First-principles data

| Compound | Symmetry | System | Method | Remark | Result |
|---|---|---|---|---|---|
| Cl-adsorbed ZrN(100) (θ = 14.3 Cl/nm², initially adsorbate-free surface) | - | removal of one surface atom as ZrCl4(g), surface unit cell of 0.84 nm² | r2SCAN+rVV10 | not checked against measurements; a rebuilt layer, which a real surface needn't reach; an upper bound; its electronic state is in doubt; the slab may be too thin; this coverage is unstable against its neighbours, or a lower structure was missed | energy required for removal at the least strongly held site found, any ligands being taken from the surface 1.80 eV |
| amorphous indium-gallium oxide (3:1 In:Ga) | - | O atom (bonded to 2 In and 1 Ga; 3.58 Å from the defect) at an O vacancy holding one H (charge +1; as H on metal; the missing O was bonded to 4 In; nearest metals In at 1.9 Å, In at 2.3 Å, In at 2.6 Å, In at 2.8 Å and In at 3.3 Å) | HSE06 on r2SCAN geometries | such values missed their lab check; a learned potential made the glass | nuclear quadrupole coupling constant C_Q of ¹⁷O 5.80 MHz |
| NiSi | Pnma | random substitution of nickel by copper, concentration 12% on the nickel sublattice, 6.2 per 100 sites overall, frozen ions, orientationally averaged | LDA + Kubo-Greenwood on PBEsol geometries | the extrapolation to zero broadening is over 20% unsure | residual resistivity ρ0 8.7 μΩ·cm; residual resistivity per unit defect concentration 1.4 μΩ cm per % of sites |
| (2×1)-reconstructed silicon (100) surface with one bromine atom bonded to each dimer atom | - | one impact of a neutral 25 eV Cl atom, straight down the normal, aimed 0.93 Å off the Br atom sitting 2.1 Å above the top and 0.70 Å off the Si atom at the top, slab at 0 K, at the point of strongest force on the projectile | RPBE on r2SCAN geometries | not checked against measurements; one trajectory, not a mean | potential energy relative to the slab at rest and the projectile at infinity 11.20 eV |
| amorphous indium-zinc oxide (1:2 In:Zn) | - | Zn atom (with a share of the trapped electrons; neighbours O at 1.98, 2.01 and 2.04 Å; nearest metal In at 2.56 Å; 1.89 Å from the defect) at an O vacancy holding one H (charge -1; as H on metal; the missing O was bonded to 2 In and 2 Zn; nearest metals Zn at 1.9 Å, In at 1.9 Å, Zn at 2.4 Å, In at 2.6 Å and Zn at 3.0 Å) | r2SCAN meta-GGA | such values missed their lab check; a learned potential made the glass; it may ionize in a larger cell; metals trap two of the electrons, and in HSE06 such forms are almost never as stable as charge +1 | QCC C_Q for Zn-67 13.6 MHz; asymmetry parameter of the nuclear quadrupole interaction 0.43 |
| gas-phase reaction Cu(nacnac)(NH3) → Cu(nacnac) + NH3 | - | nacnac: N,N'-dimethyl-2,4-pentanediiminato | a collision-limit estimate on ωB97M-V//PBE0-D3(BJ) | not checked against measurements | upper bound on log10(k∞/s⁻¹) at 200 °C 9.0; upper bound on log10(k∞/s⁻¹) at 300 °C 10.4; upper bound on log10(k∞/s⁻¹) at 400 °C 11.4 |
| amorphous HfO2 slab bearing 6.7 OH per square nanometer of surface | - | gain peak (mostly the O-H stretch of OH bonded to two Hf; the higher in wavenumber of 2 such) in the infrared difference spectrum (after less before, reacting groups only, field normal to the surface, 20 cm-1 line width) of the step O-HfCl3* + H2O → O-HfCl2(OH)* + HCl (earlier: HfCl4 binds at O-H and loses Cl as HCl), 1.2 nm² supercell | r2SCAN+rVV10 | such values missed their lab check in r2SCAN+rVV10; one small patch, and a learned potential made the glass; the product may have lower forms | wave number (harmonic) 3848 cm⁻¹ |
| a-As2Se3 | - | reaction Se-Se + HF → Se-F + H-Se of one molecule with one Se-Se bond, site-averaged over 3 representative bonds | r2SCAN on r2SCAN+rVV10 geometries | the same calculation in r2SCAN+rVV10 missed its lab check on reaction energies; a learned potential made the glass; many such bonds gave no path; at some sites the attacked bond doesn't fully break | net reaction energy E_rxn (reference: molecule in vacuum and empty glass matrix, negative values favorable) 1.43 eV |
| V_Si near the interface of HfO2-capped SiO2 on Si(001) | - | 4-fold Si-coordinated site in Si, 4.4 Å away from interface 1, where the upper Si(001) face meets SiO2 | HSE06 hybrid DFT | one site in one model; a broken-symmetry spin state | total spin magnetisation in charge state 0 0.00 μB; shortest Si···Si separation across the vacancy, charge state 0 2.83 Å; maximum Hirshfeld spin moment on a single atom (Si), charge state 0 0.48 μB |
| cubic GaP | - | niobium dopant on a gallium site, charge +1, spin 1/2, about D2d symmetry, nucleus: P with 4 Ga at 2.35 to 2.36 Å, 5.96 Å from the atom with the most spin, mean of 8 alike | PBEsol on HSE06 geometries | the isotropic part lacks core polarization; in a test radical the isotropic part was over 25% off the all-electron value | A_iso(³¹P) 7.86 MHz; ³¹P anisotropic hyperfine coupling constant b (A∥ = a + 2b) 1.20 MHz |
| bixbyite In2O3 | - | vanadium dopant on an indium site, charge +1, spin 1/2, on the In site with 6 O at a mean 2.19 Å, about C2 symmetry, nucleus: In with 6 O at 2.13 to 2.26 Å, 3.35 Å from the atom with the most spin, mean of 2 alike | r2SCAN on HSE06 geometries | the isotropic part lacks core polarization | A_iso(¹¹⁵In) 155 MHz; ¹¹⁵In dipolar hyperfine coupling T (A∥ = A_iso + 2T) 2.85 MHz |
| uncovered (111) face of copper | - | Cl atom (in AlCl2; bonded to Al) of the adsorbed product of the step AlCl3 → AlCl2* + Cl*, adsorbed at a surface density of 1.14 × 10¹⁴ per cm² | RPBE ΔSCF on r2SCAN+rVV10 geometries | not checked against measurements; the product may have lower forms | ΔBE(Cl 2p3/2) vs. Cl bonded to Al in AlCl3(g) (adsorbate-free surface work function Φ added) -3.06 eV |